the aqueous equilibrium [Fe(H2O)6]²⁺ + C2H4O7P2⁴⁻ ⇌ [Fe(C2H4O7P2)(H2O)4]²⁻ + 2 H2O, ligand, in any protonation state: 1-hydroxyethane-1,1-diphosphonate; ωB97M-V/SMD//B3LYP-D4 with 12 explicit outer waters (remark: this method missed its lab check; the method's mean absolute error on like measurements is 1.8 log units); base-10 logarithm of the binding constant K at 25 °C: 15.0; standard Gibbs free energy of reaction at 25 °C: -85.4 kJ mol⁻¹